First-principles data

A full inhibitor layer of hexamethyldisilazane (bound by SiMe3(NHSiMe3) → Si2C6H18N* + ½ H2) on bare Cu(111) (1.48 nm² cell, 2.7 molecules per nm²) was studied in r2SCAN+rVV10 (remark: the full layer is unfavourable at 200 °C and 100 Pa; this layer may not form), where its mean length of the C-Cu bonds to the surface equals 2.22 Å, its mean Bader charge of a molecule's largest adsorbed fragment equals -0.38 e and its change in the cell's dipole moment from the uninhibited surface (positive if its positive end points outward) equals 0.97 e Å.